Within optB88-vdW on rev-vdW-DF2 geometries, an ordered monolayer of the sulfonic acid C4H10O3S (R-SO3H → RSO3* + ½ H2, R = butyl) on bare Cu(111) surface (2-molecule cell, 5.21 molecules/nm²) (remark: not checked against measurements) is found to have a ΔE<sub>rxn</sub> per molecule (vs uncoated surface + gas, negative if favourable) of -1.44 eV.